Computed values

| Compound | Space group | Case | Functional | Remark | ⁶³Cu anisotropic HFCC T with A∥ = A_iso + 2T [MHz] |
|---|---|---|---|---|---|
| cubic diamond (carbon) | - | Cu at a substitutional site, charge -1, spin 1, about C2v symmetry, nucleus: Cu with 8 C at 1.76 to 2.49 Å, part of the defect and with the most spin | r2SCAN on HSE06 geometries | transition-metal guests' couplings missed their lab check; the orbital term is left out, and may be large | -53.2 |
| bixbyite indium(III) oxide | - | Cu dopant on an In site, charge 0, spin 1, on the In site with 6 O at a mean 2.18 Å, about S6 symmetry, nucleus: Cu with 6 O at 2.05 to 2.06 Å, part of the defect and with the most spin | r2SCAN on HSE06 geometries | transition-metal guests' couplings missed their lab check; the orbital term is left out, and may be large | -17.0 |
| alpha-quartz silicon dioxide | - | pair made of a B dopant on a Si site and Cu in an interstitial position, charge -1, spin 1/2, about C2 symmetry, nucleus: Cu with 2 O at 2.07 Å and 1 Si at 2.34 Å, part of the defect and with the most spin | DFT-HSE06 | transition-metal guests' couplings missed their lab check; this charge is never the stable one; the orbital term is left out, and may be large | 35.2 |
| wurtzite ZnO | P63mc | Cu on Zn's site next to interstitial H, charge +1, spin 1/2, about Cs symmetry, nucleus: Cu with 3 O at 1.84 to 1.90 Å and 1 H at 1.99 Å, part of the defect and with the most spin | r2SCAN on HSE06 geometries | transition-metal guests' couplings missed their lab check; the orbital term is left out, and may be large | -216 |
| ordered Hf₀.₅Zr₀.₅O₂ | Pc | Cu dopant on a Hf site, polar orthorhombic phase, Hf and Zr in alternate (001) planes, charge +1, spin 2, about C1 symmetry, nucleus: Cu with 6 O at 1.94 to 2.22 Å, part of the defect and with the most spin | r2SCAN on HSE06 geometries | transition-metal guests' couplings missed their lab check; this charge is never the stable one; a lower, rearranged state exists; the orbital term is left out, and may be large | 8.19 |
| β-Ga2O3 | C2/m | Cu on Ga's site, charge +1, spin 3/2, on the Ga site with 6 O at a mean 2.00 Å, about Cs symmetry, nucleus: Cu with 6 O at 1.94 to 2.03 Å, part of the defect and with the most spin | PBEsol on HSE06 geometries | transition-metal guests' couplings missed their lab check; not a gapped ground state in this method; the orbital term is left out, and may be large | -7.57 |
| alpha-aluminum oxide | R3̄c | Cu in an interstitial position, charge +2, spin 1/2, about Ci symmetry, nucleus: Cu with 6 O at 1.93 to 2.06 Å and 2 Al at 2.25 Å, part of the defect and with the most spin | DD-PBE0 on HSE06 geometries | transition-metal guests' couplings missed their lab check; the orbital term is left out, and may be large | -293 |
| anatase titania | - | Cu dopant on a Ti site, charge +2, spin 5/2, about Cs symmetry, nucleus: Cu with 6 O at 1.93 to 2.01 Å, part of the defect and with the most spin | DD-PBE0 on HSE06 geometries | transition-metal guests' couplings missed their lab check; a lower, rearranged state exists; the orbital term is left out, and may be large | -1.87 |